Calculations on a neutral Se-on-Te antisite in Cd3SeTe2 (C2) (24-atom cell, from the pure elements) with GGA-PBEsol yield an energy of formation of -0.3 eV. With PET-OMat-S (machine-learned potential), we obtain for a neutral P vacancy (next to 4 Ta and 2 W) in TaWMoP3 (Amm2) (30-atom cell, from the pure elements) an energy of formation of 3.5 eV.